Simulation summary

When the SnSi2Ge3(010) surface [Imm2, orthorhombic] (film thickness: 18.2 Å, termination: H) is calculated with DFT (PBEsol), the nucleus-to-nucleus film thickness excluding hydrogen atoms is 16.34 angstrom and the smallest separation between two non-hydrogen atoms is 2.383 angstrom.

When the (11-20) surface of R8 Si [R-3] (16.5 Å film, hydrogen-capped) is calculated with DFT (PBE), the nucleus-to-nucleus film thickness excluding hydrogen atoms is 16.17 angstrom and the smallest separation between two non-hydrogen atoms is 2.321 angstrom.

When a (111)-oriented surface of germanium (Ge) (film thickness: 16.6 Å, termination: H) is calculated with DFT (PBE), the nucleus-to-nucleus film thickness excluding hydrogen atoms is 13.99 angstrom and the smallest separation between two non-hydrogen atoms is 2.479 angstrom.

We ran DFT (PBEsol) on the ordered Si0.5Ge0.5(100) surface [Imm2, orthorhombic] (film thickness: 3.9 Å, termination: H) and found that its nucleus-to-nucleus film thickness excluding hydrogen atoms is 1.953 angstrom and its smallest separation between two non-hydrogen atoms is 2.341 angstrom.

When the 4H-silicon carbide(10-10) surface (film thickness: 8.1 Å, termination: H) is calculated with DFT (PBE), the nucleus-to-nucleus film thickness excluding hydrogen atoms is 7.114 angstrom and the smallest separation between two non-hydrogen atoms is 1.883 angstrom.

We ran DFT-LDA on the alpha-tin(110) surface (film thickness: 7.1 Å, termination: H) and found that its nucleus-to-nucleus film thickness excluding hydrogen atoms is 4.471 angstrom and its smallest separation between two non-hydrogen atoms is 2.777 angstrom.

We ran DFT (PBEsol) on the (110) surface of SnGe [F-43m] (10.8 Å film, hydrogen-capped) and found that its nucleus-to-nucleus film thickness excluding hydrogen atoms is 8.557 angstrom and its smallest separation between two non-hydrogen atoms is 2.622 angstrom.